- SnTiSe4 [P-42c], at 3 GPa: DFT (PBEsol) mean density of states in a window of roughly ±0.4 eV centred on E$_{F}$ 0.245 states/eV per atom
- Ge5Se6 [R-3m], on the lattice of Sn5Se6: vdW-DF2 mean density of states in a window of roughly ±0.4 eV centred on E$_{F}$ 0.474 states/eV per atom
- Mn2 N1 [#60], ferromagnetic order: DFT-LDA mean density of states in a window of roughly ±0.4 eV centred on E$_{F}$ 1.078 states/eV per atom, spin polarisation of the electronic states near the Fermi level 10.03 %, maximum spin magnetic moment on a single atom 1.568 μB; vs expt.: Mn2 N1 (orthorhombic, Pbcn): ordered moment = 1.6 μB (for Mn, 120 K)
- RbRaF6 [Pm-3]: hybrid DFT (HSE06) (remark: doubtful: the cells may differ in a second way, such as a distortion that only some of them made, so their differences needn't come from the stated change) mean density of states in a window of roughly ±0.4 eV centred on E$_{F}$ 0.757 states/eV per atom
- Ir2 Nb1 O8 V1 [#47]: BLYP mean density of states in a window of roughly ±0.4 eV centred on E$_{F}$ 0.492 states/eV per atom, spin polarisation of the electronic states near the Fermi level 25.78 %, maximum spin magnetic moment on a single atom 0.899 μB
- Hf1 Mg3 Pd6 Ti2 [#65]: DFT (PBEsol) mean density of states in a window of roughly ±0.4 eV centred on E$_{F}$ 0.856 states/eV per atom
- Ag2 Ge1 P6 Si2 Sn1 [#1], P1-type order, 71% pairs of dissimilar atoms: DFT (PBEsol) mean density of states in a window of roughly ±0.4 eV centred on E$_{F}$ 0.136 states/eV per atom
- Bi1 O6 Sr2 Zr1 [#14]: DFT (r2SCAN) mean density of states in a window of roughly ±0.4 eV centred on E$_{F}$ 0.205 states/eV per atom
- Ge3 Lu4 [#220], at p = 1.5 GPa: TM (remark: doubtful: the average over energy may be far from the value at the Fermi level itself, and can even change the other way) mean density of states in a window of roughly ±0.4 eV centred on E$_{F}$ 0.344 states/eV per atom
- Ag1 Au1 Co6 In4 [#156]: DFT (r2SCAN) mean density of states in a window of roughly ±0.4 eV centred on E$_{F}$ 0.574 states/eV per atom, spin polarisation of the electronic states near the Fermi level -53.31 %, maximum spin magnetic moment on a single atom 2.211 μB
- Co6 Pd2 Sb1 Sn3 [#25]: hybrid DFT (HSE06) mean density of states in a window of roughly ±0.4 eV centred on E$_{F}$ 0.265 states/eV per atom, spin polarisation of the electronic states near the Fermi level -9.25 %, maximum spin magnetic moment on a single atom 1.904 μB
- NpCo2Si2 [I4/mmm]: PBEsol+SOC mean density of states in a window of roughly ±0.4 eV centred on E$_{F}$ 1.456 states/eV per atom, maximum spin magnetic moment on a single atom 2.862 μB, maximum absolute site-resolved orbital moment m$_{orb}$ 2.859 μB
- C14 TaCo2 [P63/mmc], +3% uniaxial strain along [11-20]: DFT-LDA mean density of states in a window of roughly ±0.4 eV centred on E$_{F}$ 1.454 states/eV per atom
- Hf1 La6 Sc2 [#12], C2/m-type order, 67% pairs of dissimilar atoms: hybrid DFT (HSE06) mean density of states in a window of roughly ±0.4 eV centred on E$_{F}$ 1.012 states/eV per atom
- Pb1 Pt10 Si1 [#47]: DFT-LDA mean density of states in a window of roughly ±0.4 eV centred on E$_{F}$ 0.800 states/eV per atom
- Ge1 Pt6 Si2 [#63]: SCAN mean density of states in a window of roughly ±0.4 eV centred on E$_{F}$ 0.257 states/eV per atom
- Cu3 Sb1 Te4 [#25], Amm2 atomic arrangement: v2-sregTM mean density of states in a window of roughly ±0.4 eV centred on E$_{F}$ 0.467 states/eV per atom
- Ag2 Au7 In2 [#12]: DFT (r2SCAN) mean density of states in a window of roughly ±0.4 eV centred on E$_{F}$ 0.288 states/eV per atom
- P [#205], at p = 1.5 GPa: r2SCAN+D3(BJ) (remark: doubtful) mean density of states in a window of roughly ±0.4 eV centred on E$_{F}$ 0.328 states/eV per atom
- Ag1 Cu4 Ga2 Li1 S8 [#38]: DFT (r2SCAN) mean density of states in a window of roughly ±0.4 eV centred on E$_{F}$ 0.644 states/eV per atom
- Co6 Hf4 Mg3 Zn1 [#6]: vdW-DF2 mean density of states in a window of roughly ±0.4 eV centred on E$_{F}$ 0.836 states/eV per atom
- C$_{10}$H$_{4}$Bi$_{2}$S$_{2}$ [#14], ε$_{biax}$ = -1% in the (001) plane: r2SCAN+D3(BJ) mean density of states in a window of roughly ±0.4 eV centred on E$_{F}$ 0.086 states/eV per atom, E$_{strained}$ − E$_{unstrained}$ 0.739 meV per atom, mean biaxial stress (tension positive) -0.740 GPa
- Mo3 Nb2 Ta1 [#139]: DFT (r2SCAN) mean density of states in a window of roughly ±0.4 eV centred on E$_{F}$ 0.698 states/eV per atom
- MoSeTe [Pm], -1.5% biaxial strain in the (001) plane, other dimensions held: rev-vdW-DF2 mean density of states in a window of roughly ±0.4 eV centred on E$_{F}$ 0.326 states/eV per atom, E$_{strained}$ − E$_{unstrained}$ 6.382 meV per atom, mean biaxial stress (tension positive) -2.888 GPa
- Bi2 Ge3 Te6 [#160], uniaxially strained by -0.75% along [11$\bar{2}$0]: rVV10 mean density of states in a window of roughly ±0.4 eV centred on E$_{F}$ 0.245 states/eV per atom, E$_{strained}$ − E$_{unstrained}$ 0.224 meV per atom, σ (uniaxial, tension positive) -0.296 GPa
- Mn1 Sn3 Sr1 [#221]: DFT-LDA (remark: not the ground state) mean density of states in a window of roughly ±0.4 eV centred on E$_{F}$ 0.937 states/eV per atom, maximum spin magnetic moment on a single atom 2.285 μB
- ZrWMo2S8 [P-6m2]: DFT-LDA mean density of states in a window of roughly ±0.4 eV centred on E$_{F}$ 0.143 states/eV per atom
- Co7 Fe1 Sn1 Ta3 [#160]: SCAN+rVV10 mean density of states in a window of roughly ±0.4 eV centred on E$_{F}$ 0.994 states/eV per atom, spin polarisation of the electronic states near the Fermi level -15.36 %, maximum spin magnetic moment on a single atom 2.145 μB
- Ag5Al6 [Immm], on the lattice of Ir5Al6: DFT (PBEsol) mean density of states in a window of roughly ±0.4 eV centred on E$_{F}$ 0.241 states/eV per atom
- Mn5 Pt1 [#65], sheared by +2.25% between the [001] and [100] axes: LDA (VWN) mean density of states in a window of roughly ±0.4 eV centred on E$_{F}$ 1.117 states/eV per atom, maximum spin magnetic moment on a single atom 2.206 μB
- Zr4Ni5Ag3Sn4 [P-43m]: DFT-LDA mean density of states in a window of roughly ±0.4 eV centred on E$_{F}$ 0.390 states/eV per atom
- Ge4 Sc3 [#63]: optB88-vdW mean density of states in a window of roughly ±0.4 eV centred on E$_{F}$ 0.368 states/eV per atom